compound; symmetry; case; theory; remark; result; lab value
PbSnS2; R-3m; (10-10) surface, 5.9 Å film; PBEsol; -; γ_surf 0.40 J/m^2; -
Zn2GeO4(110) surface; I-42d, no. 122; 12.6 Å film; PBE+D3(BJ); -; computed minimum direct energy gap 2.177 eV; bulk Zn2GeO4 (R-3): band gap 4.9 eV (300 K)
PtTe2; P-3m1; neutral Pt vacancy, 27-atom cell; PBE+D3(BJ); -; "avg. 1NN radial relaxation around the defect (+ outward, − inward) 0.080 Å; displacement d_max of the most displaced host atom 0.080 Å"; -
InGa2P3; P63mc; neutral Ga vacancy (site 1 of 2), 36-atom cell; r2SCAN; -; "avg. 1NN radial relaxation around the defect (+ outward, − inward) -0.134 Å; displacement d_max of the most displaced host atom 0.452 Å"; -
In3Ga3Sb2As4; Cm, no. 8; -; r2SCAN; -; "unit cell dimension a 7.397 Å; unit-cell parameter b 12.81 Å; c lattice constant 7.423 Å; density ρ 5.489 g/cc; mean nearest-neighbour distance 2.547 Å; β angle of the conventional unit cell 109.4 degrees"; -
C40 VSi2; P6222; (0001) surface, 8.4 Å film; PBEsol; -; total magnetic moment per atom 0.21 Bohr magnetons per atom; -
MnNiP; P-62m, no. 189; Se-on-P substitution (Se_P) (next to 3 Mn and 6 Ni), 16.7% Se; LDA; -; "D(E) averaged from about 0.4 eV below to about 0.4 eV above EF 0.757 states/eV per atom; spin polarization P close to the Fermi level -36.94 %; net spin magnetic moment per cell 12.35 Bohr magnetons; max. atomic spin moment ms 2.038 Bohr magnetons"; -
RuVO4(100) surface; Cmmm, no. 65; 13.0 Å film; optB88-vdW; -; E_vac − EF 5.43 eV; -
Ta3Ge4Si2(001) surface; C2, no. 5; 13.4 Å film; optB88-vdW; -; D(E) averaged from about 0.2 eV below to about 0.2 eV above EF 0.632 states/eV per atom; -
rock-salt HfC(001) surface; -; 11.6 Å film; WC; -; D(E) averaged from about 0.2 eV below to about 0.2 eV above EF 0.148 states/eV per atom; -
Al3GaP2As2; Pm, no. 6; -; LDA; -; atomic volume 21.1 Å³/atom; -
In2PAs; Cm, no. 8; -; SCAN; doubtful: it includes the strain energy of another functional's geometry; formation energy -0.34 eV per atom; -
MoSTe; P6_3mc, no. 186; 2D sheet, 1 layer; LDA; doubtful; E_vac − E_VBM 4.66 eV; -
Li2CdSiO4; C2/m, no. 12; neutral O vacancy (V_O) (5-fold site), under -2.4% of biaxial strain in the (001) plane (on the ordered crystal's own axes), 24-atom cell; PBEsol; -; "computed maximum bandgap in the neighbourhood of the Fermi energy 1.288 eV; computed HOMO-LUMO gap 1.288 eV"; -
brizziite (NaSbO3); -; (11-20)-oriented surface, 8.0 Å film; HSE06; -; computed E_gap 3.63 eV; bulk NaSbO3 (ilmenite, R-3): band gap 3.6 eV
TaVN2; Imm2; -; r2SCAN; doubtful; D(E) averaged from about 0.2 eV below to about 0.2 eV above EF 0.067 states/eV per atom; -
PdTe2; Pa-3, no. 205; Cl-on-Te substitution (Cl_Te), 1 in 16; LDA; doubtful: it includes the strain energy of another functional's geometry; energy of substitution 0.00 eV; -
NbSiC2; P3m1, no. 156; Mo-on-Nb substitution (Mo_Nb) (site 2 of 2), 1 in 8; PBE; -; D(E) averaged from about 0.4 eV below to about 0.4 eV above EF 0.324 states/eV per atom; -
CaGa2Sb2; R-3m, no. 166; neutral Ga vacancy (V_Ga), 35-atom cell; r2SCAN; -; "avg. 1NN radial relaxation around the defect (+ outward, − inward) -0.487 Å; displacement d_max of the most displaced host atom 1.174 Å"; -
Fe3Co2Ni; P4/mmm; (110) surface, 8.0 Å film; PBEsol; -; total magnetic moment per atom 2.08 Bohr magnetons per atom; -
In4SeS3; Pm, no. 6; -; mBJ; doubtful: the k-points may have missed a band edge, or a crossing of bands; "computed maximum bandgap in the neighbourhood of the Fermi energy 1.520 eV; computed HOMO-LUMO gap 1.520 eV"; -
TaMoN2(11-20) surface; P3m1, no. 156; 6.1 Å film; PBEsol; -; E_vac − EF 3.91 eV; -
SnSi5C6; Cm; -; PBEsol; -; "relative permittivity εr (electronic contribution, averaged over directions) 7.598; long-wavelength index of refraction (isotropic average) 2.756"; -
Ti2TaW3; P3m1, no. 156; -; r2SCAN; -; D(E) averaged from about 0.2 eV below to about 0.2 eV above EF 0.962 states/eV per atom; -